Computed values

compound  case  method  remark  stable charge state across the band gap of monolayer WSe2 [e]
interstitial O near the interface of amorphous HfO2 on monolayer WSe2  0.2 Å into the monolayer WSe2 from interface 1, bonded to 1 Hf + 1 Se at charge 0, bonded to 3 Hf at charge -2  HISS  one site in one model; shallow levels aren't counted; the defect moves or rebonds away from this site; its depth differs with its charge  -2